According to r²SCAN, PbZr₂SnSe₆ (R3̄) has a ρ_calc of 5.31 g/cm3, an energy above the convex hull of competing phases of 63 meV per atom and a cohesive energy Ec of 4.38 eV atom⁻¹.
At the r²SCAN level, Ti₂VTc (Fm3̄m) shows a ρ_calc of 6.62 g/cm3, an energy above the convex hull of competing phases of -1 meV per atom, a cohesive energy Ec of 5.39 eV atom⁻¹ and a DOS at EF of 0.63 per eV per atom.
At the r²SCAN level, SrGa₄Al₈O₁₉ (P6₃/mmc) shows a ρ_calc of 4.80 g/cm3 and a cohesive energy Ec of 5.95 eV atom⁻¹.
According to r²SCAN, CaAlO(BO₃) (P6₃) has a ρ_calc of 2.13 g/cm3 and a cohesive energy Ec of 6.36 eV atom⁻¹.
At the r²SCAN+rVV10 level, half-Heusler HfCoBi (F-43m) shows a ρ_calc of 12.89 g/cm3, an energy above the convex hull of competing phases of -66 meV per atom and a cohesive energy Ec of 5.08 eV atom⁻¹.
According to r²SCAN+rVV10, Sc₃BeB₅ (P6̄2m) has a ρ_calc of 3.46 g/cm3, an energy above the convex hull of competing phases of 60 meV per atom, a cohesive energy Ec of 6.06 eV atom⁻¹ and a DOS at EF of 0.28 per eV per atom.
According to OFR2, VMn₂Fe (Fm3̄m) has a ρ_calc of 7.97 g/cm3 and a DOS at EF of 1.17 per eV per atom.
According to r²SCAN, LiCuSb (F4̄3m) has a ρ_calc of 5.88 g/cm3, an energy above the convex hull of competing phases of -3 meV per atom and a DOS at EF of 0.37 per eV per atom.